Calculated properties

At the rev-vdW-DF2 level, the elementary step N2O* → N2* + O* on CH2CHCH2-covered Ru(0001) with 2.9 preadsorbed CH2CHCH2 per nm² (periodic surface cell of 1.02 square nanometres) (remark: this method missed its lab check on clean surfaces' barriers) shows an activation barrier from the adsorbed reactant of 0.15 eV, a reverse activation barrier from the separately adsorbed products of 2.70 eV and an energy of the transition state relative to the gas-phase reactant of -1.41 eV.